First-principles data

BeGa2SnP4 (space group I-4) by r2SCAN meta-GGA -> density 4.04 g/cc, decomposition energy ΔE$_{d}$ (compound minus competing phases) 5 meV per atom, E$_{coh}$ per atom 3.69 eV per atom
hexagonal PbI$_{2}$(0001) [4H polytype]/β-KBiS$_{2}$(10$\bar{1}$4) heterostructure by r2SCAN+rVV10 with HSE06 band edges -> valence band offset (film relative to the substrate) -1.34 eV, conduction band offset (film relative to the substrate) -0.835 eV
I4/mmm MoSi2(001) on P21/c HfO2(10-1) by r2SCAN+rVV10 with HSE06 band edges (remark: this method failed a lab check: a barrier's change between two metals on one substrate) -> n-type barrier height 1.71 eV, p-type barrier height 3.96 eV
rock-salt KI(100)/triclinic HfZrO$_{4}$(001) [baddeleyite (001)] heterostructure by r2SCAN+rVV10 with HSE06 band edges -> valence band offset (film relative to the substrate) 1.06 eV, conduction band offset (film relative to the substrate) 0.401 eV
cubic BaF$_{2}$(111)/M'-GdTaO$_{4}$(010) heterostructure by r2SCAN+rVV10 with HSE06 band edges (remark: 4f levels left out) -> valence band offset (film relative to the substrate) -1.65 eV, conduction band offset (film relative to the substrate) 1.59 eV
RuO$_{2}$(110) contact to 1L BiOBr by r2SCAN+rVV10 -> unrelaxed interfacial cleavage energy 0.410 J/m^2, monolayer–substrate separation 2.18 Å, WF of the contact 5.47 eV, vacuum level with the sheet relative to that without it -0.314 eV
fcc Pt(111) on top of rock-salt CdO(100) by r2SCAN+rVV10 -> shortest interatomic distance across the interface 2.23 Å, interface dipole potential 1.65 eV
fcc Al(111) on top of tetragonal ScPO$_{4}$(110) by r2SCAN+rVV10 (remark: this method failed a lab check: work of separation) -> ideal work of separation (W$_{sep}$) 0.756 J/m^2
zinc chromium selenide ZnCr$_{5}$Se$_{8}$ (space group F$\bar{4}$3m, #216) by r2SCAN meta-GGA -> net spin moment 1.14 μB per atom
Fm-3m RbF(100) on Pm-3m KZnF3(100) by r2SCAN+rVV10 with HSE06 band edges -> valence band offset (film relative to the substrate) -1.30 eV, conduction band offset (film relative to the substrate) 0.0690 eV
ZnCdTe (Zn fraction 0.1875)–CdMgTe (Cd fraction 0.5) heterointerface, strained to Zn$_{0.125}$Cd$_{0.875}$Te (001) by HSE06 with spin–orbit coupling -> conduction band offset (second layer relative to the first layer) 0.421 eV, valence band offset (first layer relative to the second layer) 0.336 eV, computed band gap of the first layer 1.33 eV, computed band gap of the second layer 2.09 eV
rock-salt NaI(110) on top of orthorhombic CsS(011) by r2SCAN+rVV10 -> ideal work of separation (W$_{sep}$) 0.252 J/m^2, shortest interatomic distance across the interface 2.87 Å, interface dipole potential 1.19 eV
In0.3125Ga0.6875As0.375Sb0.625/Al0.6875Ga0.3125Sb on InAs(001) by HSE06 with spin–orbit coupling -> conduction band offset (second layer relative to the first layer) 0.837 eV, valence band offset (first layer relative to the second layer) 0.153 eV, computed band gap of the first layer 0.308 eV, computed band gap of the second layer 1.30 eV
cubic RbBr(100)/tetragonal Sr$_{4}$As$_{2}$O(001) heterostructure by r2SCAN+rVV10 with HSE06 band edges -> valence band offset (film relative to the substrate) -3.38 eV, conduction band offset (film relative to the substrate) 0.234 eV
fluorite CaF$_{2}$(110) on top of half-Heusler TmNiSb(110) by r2SCAN+rVV10 -> ideal work of separation (W$_{sep}$) 0.817 J/m^2, shortest interatomic distance across the interface 2.21 Å, interface dipole potential -2.72 eV
hexagonal ZnO(0001)B covered by hexagonal La(0001), lattice match 2 by r2SCAN+rVV10 with HSE06 band edges (remark: this method failed a lab check: a barrier's change between two metals on one substrate) -> n-type barrier height -0.438 eV, p-type barrier height 2.96 eV